Simulation summary

tetragonal FeAlO4 (I41md, #109)
functional: GGA-PBEsol
remark: not the ground state
frequency of the lowest Γ-point optical mode (negative values denote imaginary frequencies): 133.1 cm-1

V5WRu4 (P4/mmm)
functional: HSE
electronic DOS in a window of about ±0.2 eV centered on the Fermi energy: 0.878 states/eV per atom

cubic MnRh2Al (Fm-3m, #225), (110) slab, 6.3 Å thick film
functional: DFT-LDA
remark: doubtful: it includes the strain energy of another functional's geometry
surface energy per unit area: 2.6 J m-2

tetragonal Sc4PS4 (I4/m, #87)
functional: HSE
remark: doubtful: it includes the strain energy of another functional's geometry
formation energy from the elements: -2.0 eV atom⁻¹

hexagonal HfAuAl (P-62m, #189), (10-10) slab, 17.5 Å thick film
functional: HSE
calculated band gap: 0.0 eV

CaLaCuSe2Te (Cmcm), Zn substituting for Cu, 1 in 6
functional: r2SCAN+rVV10
substitution energy: 0.6 eV

orthorhombic TaMoRuRh5 (Amm2, #38)
functional: GGA-PBEsol
electronic DOS in a window of about ±0.4 eV centered on the Fermi energy: 0.651 states/eV per atom

hexagonal Sc10Sn3Sb3 (P-62m, #189), neutral vacant Sn site (VSn), 32 atoms/cell
functional: HSE
electronic DOS in a window of about ±0.4 eV centered on the Fermi energy: 0.654 states/eV per atom

triclinic Sn2GeTe4 (P-1, #2), Bi replacing Sn (BiSn), substituted fraction x = 1/10
functional: SOGGA
remark: doubtful: it includes the strain energy of another functional's geometry
substitution energy: 0.2 eV

HfPt8 (I4/mmm)
functional: r2SCAN-L
electronic DOS in a window of about ±0.4 eV centered on the Fermi energy: 0.857 states/eV per atom

monoclinic GaAl2Sb3 (P2, #3)
functional: TASK
calculated largest gap near EF: 1.418 eV
calculated E_LUMO − E_HOMO: 1.418 eV

rhombohedral MgCd5S2Se4 (R3, #146), As replacing Se (AsSe) (next to 3 Cd and 1 Mg), substituted fraction x = 1/8
functional: r²SCAN
net magnetic moment of the simulation cell (spin only): 1 μ_B
highest spin moment of any atom: 0.389 μ_B

monoclinic HfSnS2Se2 (C2/m, #12), Cl replacing S (ClS) (next to 3 Sn), substituted fraction x = 1/8
functional: r2SCAN+D3(BJ)
substitution energy: -0.3 eV

tetragonal CaIn2Ga2 (I4/mmm, #139), (100) slab, 4.6 Å thick film
functional: HSE
remark: doubtful: it includes the strain energy of another functional's geometry
surface energy per unit area: 0.6 J m-2

rhombohedral CoCu2Al (R3m, #160)
functional: GGA-PBEsol
remark: without LO-TO splitting
maximum zone-center phonon frequency (no LO-TO splitting): 343 cm-1

MnNi3 (R-3m), (0001) surface, 10.1 Å film
functional: r²SCAN
calculated band gap: 0.0 eV
lab value: bulk MnNi3 (ordered fcc, Pm-3m): band gap 0 eV (metallic, no gap)